First-principles data

## orthorhombic TiCu<sub>4</sub>Zn in No. 47
r2SCAN meta-GGA results
unsigned quadrupole coupling constant (QCC) of Zn: 1.46 MHz
highest NQR transition frequency for Zn: 0.406 MHz